Calculated properties

Pd₅AgP in P4/mmm | r2SCAN meta-GGA | energy released upon reaction with solid S: 0.84 eV per atom
SrPd₃P in P4/nmm | r2SCAN meta-GGA | energy released upon reaction with solid S: 2.73 eV per atom